1. Cu2 Sn3, (0001) thin film, ~8 Å thick: SG4 work function 3.89 eV
2. D019 Ti3Sn in No. 194, (10-11) slab, 10.3 Å slab: r2SCAN+SOC density of states within about 0.2 eV of the Fermi level 1.195 states/eV per atom
3. scheelite ZrGeO4, Fe incorporated on the Ge sublattice (FeGe), substituted fraction x = 1/8: GGA-PBEsol substitution energy 2.38 eV
4. orthorhombic Mo1 Ti3 V2 in No. 65: PET-OMat-S (machine-learned potential) (remark: not the ground state) volume 15.5 Å³/atom
5. Ti5VPb2O in Cm: SevenNet-0 (machine-learned potential) elastic Debye temperature 260.6 K
6. Ti8Sn in I4/mmm, neutral Ti vacancy (next to 2 Sn and 10 Ti), 27-atom cell, Ti-rich: PET-MAD-S 1.6 (machine-learned potential) formation energy 1.69 eV
7. trigonal ordered K0.5Na0.5GeAs in No. 156: PET-OMAD-S (machine-learned potential) volume 25.0 Å³/atom
8. beta-Ge3N4 in P63/m, Rh substituting for Ge, 1 in 18: GGA-PBEsol (remark: doubtful: differences from other cells or methods may come from unequal k-meshes, smearings or other settings) largest spin moment on one atom 0.375 μB